* orthorhombic CuGaRhO₄ (Imma): r2SCAN total magnetic moment per atom 0.14 μ_B/atom